r²SCAN gives a (100)-oriented surface of half-Heusler BiAuCa a vacuum work function of 3.62 eV.
r²SCAN gives the (112) surface of Ru3PdGa4 (Pmmm) a vacuum work function of 4.76 eV.
r²SCAN gives a (100)-oriented surface of orthorhombic AlFe₅Si₄ (P2₁2₁2₁, #19) a vacuum work function of 4.42 eV.
GGA-PBEsol predicts that the (01-18) surface of Zr3TiN4 (R-3m) has a vacuum work function of 2.48 eV.
r²SCAN predicts that a (001)-oriented surface of tetragonal Mn₂TbGe₂ (I4/mmm, #139) has a vacuum work function of 3.12 eV.
When NiSi2 (Fm-3m) is measured, the work function is 5.03 eV. r²SCAN predicts that the (110) surface of NiSi2 (Fm-3m) (no spin) has a vacuum work function of 4.61 eV.
r²SCAN gives a (110)-oriented surface of tetragonal V₄KO₈ (I4/m, #87) a vacuum work function of 3.30 eV.
r²SCAN predicts that a (401)-oriented surface of orthorhombic Pd₃Mn₂ (Cmmm, #65) has a vacuum work function of 4.19 eV.
r²SCAN gives a (211)-oriented surface of D03 W₃Ta a vacuum work function of 4.18 eV.
r²SCAN predicts that the (112) surface of BaIn2 (Imma) has a vacuum work function of 3.20 eV.
r²SCAN gives the (110) surface of ScCoNiSn (F-43m) a vacuum work function of 4.05 eV.
r²SCAN gives a (110)-oriented surface of tetragonal Al₂GaTa (I4/mmm, #139) a vacuum work function of 3.96 eV.